## alpha-V5As3(101) surface, V-terminated, with As beneath
DFT (r2SCAN) results
tensile surface stress averaged over directions: 0.9 N/m

## Cu2HfTe3(40-1) surface (space group C2/m), Te-terminated, with Cu beneath
DFT (r2SCAN) results
tensile surface stress averaged over directions: 0.1 N/m

## MgBeS2(102) surface (space group I-42d), S-terminated, with Mg2Be2S2 beneath
DFT (r2SCAN) results
tensile surface stress averaged over directions: 0.2 N/m

## Pd2ZrGa (space group Fm-3m), (110) surface, ending in Pd2ZrGa over Pd2ZrGa
DFT (r2SCAN) results
tensile surface stress averaged over directions: 3.1 N/m

## Tl5Se2I(101) surface (space group I4/mcm), terminated by half a layer of Tl, with Se beneath
r²SCAN+rVV10 results
tensile surface stress averaged over directions: 0.4 N/m

## TiNb3O6(21-34) surface (space group R-3), TiNb3O6-terminated, with TiNb3O6 beneath
r²SCAN+U results
tensile surface stress averaged over directions: 1.3 N/m

## Bi2NiO6(110) surface (space group P42/mnm), O-terminated, with 2 O beneath
DFT (r2SCAN) results
tensile surface stress averaged over directions: 1.3 N/m

## Ag2CrTe4 (space group Imma), (101) surface, ending in half a plane of Cr over Ag
r²SCAN+rVV10 results
tensile surface stress averaged over directions: 0.1 N/m

## NbNi4P16(110) surface (space group C2/c), NiP2-terminated, with 2 P beneath
DFT (r2SCAN) results
tensile surface stress averaged over directions: 1.0 N/m

## TbVB4(211) surface (space group Pbam), TbVB4-terminated, with TbVB4 beneath
DFT (r2SCAN) results
tensile surface stress averaged over directions: 1.9 N/m

## EuCuAs(10-12) surface (space group P63/mmc), CuAs-terminated, with 2 Eu beneath
DFT (r2SCAN) results
tensile surface stress averaged over directions: 0.3 N/m

## B19′ ZrCu martensite(011) surface, Cu-terminated, with Zr beneath
DFT (r2SCAN) results
tensile surface stress averaged over directions: 1.6 N/m

## CdZn4Se4S(010) surface (space group Imm2), Zn-terminated, with Se, Se, Zn and CdS beneath
DFT (r2SCAN) results
tensile surface stress averaged over directions: 0.1 N/m

## Mn3Ru3ZnP4 (space group P-6m2), (11-20) surface, ending in P over Ru
DFT (r2SCAN) results
tensile surface stress averaged over directions: 2.9 N/m

## La6Si7Br3(001) surface (space group Pmmn), Br-terminated, with 2 Br, 2 La and Si beneath
DFT (r2SCAN) results
tensile surface stress averaged over directions: -0.1 N/m

## LiLa4CuO8(110) surface (space group Cmmm), terminated by half a layer of Li, with La beneath
DFT (r2SCAN) results
tensile surface stress averaged over directions: 0.4 N/m